crystal  symmetry  system  method  remark  result
amorphous Ga-Zn oxide (Ga:Zn = 1:1)  -  Ga atom (bonded to 5 O at 1.87 to 2.32 Å), defect-free, quenched sample 5  r2SCAN with semicore states  such values missed their lab check; a learned potential made the glass  ⁷¹Ga quadrupole coupling C_Q (eQV_zz/h) 13.5 MHz
Pt  Fm-3m  interstitial Ar, most stable site, Ar takes a site of Pt and pushes that atom out, Ar next to 13 Pt, host Pt displaced off the lattice sites, Ar taken from Ar gas  PBEsol on rescaled r2SCAN geometries  not checked against measurements; run without spin, though r2SCAN would give the crystal moments; the small cell strains the interstitial, raising its energy  solution energy without ZPE correction 11.16 eV; solution energy including r2SCAN zero-point energy 11.20 eV
rearranged form of amorphous SiO2 with OH, then modified (added HF: 0.7 per nm²)  -  recoil ejection of SiF(OH) from the surface, kick along the outward normal to the group SiF(OH) as a whole, which has 2 Si-O bonds to the surface and whose Si lies 2.58 Å below the highest atom, 1.45 nm² cell at 0 K  HSE06 on r2SCAN geometries  not checked against measurements; a learned potential made the glass  frozen-fragment dissociation energy for loss of neutral SiF(OH) 10.76 eV
one-layer MoS2 with 2.9 S atoms per nm² replaced by F  -  recoil ejection of Mo from the surface, kick along the outward normal to the Mo atom, which has 3 Mo-S and 3 Mo-F bonds to the surface and lies 1.51 Å below the highest atom, 1.40 nm² cell at 0 K  r2SCAN molecular dynamics  not checked against measurements; may be off, as the trajectory didn't conserve energy well; it probably has to squeeze past another atom; from the kinematics of one elastic head-on hit from behind, so not a sputtering threshold  kinematic minimum of the He ion energy for producing the threshold recoil 60.3 eV; kinematic minimum of the Ne ion energy for producing the threshold recoil 16.1 eV; kinematic minimum of the Ar ion energy for producing the threshold recoil 11.2 eV; kinematic minimum of the Kr ion energy for producing the threshold recoil 9.31 eV; kinematic minimum of the Xe ion energy for producing the threshold recoil 9.50 eV; minimum incident electron energy to transfer the threshold recoil energy 311 keV